Calculated properties

r2SCAN+U gives NiZnGeO4 (P4122, no. 91) a volume of 10.2 Å³/atom.
DFT (r2SCAN) predicts that Ni2CoV3Si3(131) surface (Amm2, no. 38) has a surface energy of 2.36 J/m2.
diffusion Monte Carlo on cohesion (with LDA's fixed nodes, against r2SCAN+rVV10) predicts that boron subarsenide (B6As) has a correction by diffusion Monte Carlo to the cohesive energy of -0.23 eV per atom.
DFT (r2SCAN) predicts that KIn3 (I-4m2) has a volume of 34.4 Å³/atom.
r2SCAN+rVV10 predicts that In7GaP8 (F-43m) has a bulk modulus of 72 GPa.
DFT (LDA) predicts that GaBe2Ni4Mn (P4/mmm, no. 123) has a lead of the lowest order, collinear or not, over parallel spins of 405 meV per magnetic atom.
DFT-PBEsol predicts that Co4LaB (P6/mmm, no. 191) (compare: mixture) has a volume in PBEsol of 12.44 Å³ per atom, a formation energy in PBEsol of -0.220 eV per atom and a largest moment on an atom in PBEsol of 1.59 μB.
hybrid DFT (HSE06) predicts that BAsO3 (R3, no. 146) has a calculated least direct gap of 6.16 eV.